Pd2Si (P-62m), randomly placed Pd atoms on Si sites, 12.2 per 100 lattice sites, or 37% of the Si sites | PBEsol (remark: the lattice partly rebuilt itself on relaxing; a cell changed shape, which a film might not allow) | typical spacing from one silicon atom to the closest other silicon atom 3.36 Å | typical dNN(Si→Pd) 2.36 Å | typical spacing from one palladium atom to the closest other palladium atom 2.67 Å
the reaction CCHC* → CHC* + C* on Co(0001) | optB88-vdW//rev-vdW-DF2 (remark: the same calculation in rev-vdW-DF2 missed its lab check; the barrier may be too low, as DFT didn't follow the whole path) | barrier height from the adsorbed reactant to the transition state 1.10 eV